Computed values

compound, system, functional, mean internuclear distance r of the bonds taking part in the stretch [angstrom]
(101)-oriented alpha-cristobalite SiO2 with 4.9 Q3 Si-OH surface sites per nm², "band of the Si-O stretch of O bonded to Si and Zn (mixed with the Zn-O stretch of O bonded to Si and Zn; one mode per cell) at the reacting site before the step Zn-O-H* + Hf(NMe2)4 → Zn-O-Hf(NMe2)3* + HNMe2 (earlier: ZnMe2 binds at O-H and loses Me as CH4, then H2O replaces the grafted group's Me with OH, releasing CH4), 1.6 nm² supercell", DFT-PBEsol, 1.596